MACE-MPA-0 (machine-learned potential) run on BiCaO6SbTi (space group R3) (remark: doubtful: the cell is unstable against strain in DFT) finished: bulk modulus = 48 GPa
PBEsol run on TlK4CuO2S (space group P4/mmm) finished: elastic constant C33 = 76.02 GPa, elastic constant C44 = 6.83 GPa, Poisson's ratio (Hill average) = 0.328, longitudinal speed of sound in a polycrystal = 3.585 km/s, transverse speed of sound in a polycrystal = 1.814 km/s, elastic Debye temperature = 203.5 K
MS1 run on 2H-TaS2 (space group P63/mmc) finished: density of states within about 0.2 eV of the Fermi level = 0.758 states/eV per atom
PBEsol run on Cd2La3 (space group I4/mmm) finished: density of states within about 0.2 eV of the Fermi level = 1.138 states/eV per atom
MS1 run on Co2ScSn (space group Fm-3m), +3% (001) biaxial strain, out-of-plane dimension fixed finished: net moment = 0.52 μB per atom [measured: unstrained Co2ScSn (Fm-3m): saturation moment per atom = 0.255 μB (at 4.2 or 5 K)]
r2SCAN+rVV10 run on AgBGeO4 (space group I-4) (remark: doubtful: it includes the strain energy of another functional's geometry) finished: energy of formation = -1.74 eV per atom
WC run on IrPtRh2 (space group I-4m2) finished: theoretical band gap = 0.00 eV
PBEsol run on La2O5Si (space group I41/amd) finished: elastic Debye temperature = 428.0 K